## a-InGaZnO$_{4}$ cooled at a rate of 3 × 10¹² K/s, O atom (bonded to 1 In and 2 Ga at 1.90 to 2.11 Å), pristine, quenched model 1
LAK on r²SCAN geometries results
remark: such values missed their lab check; a learned potential made the glass
¹⁷O quadrupole coupling C_Q (eQV_zz/h): 3.80 MHz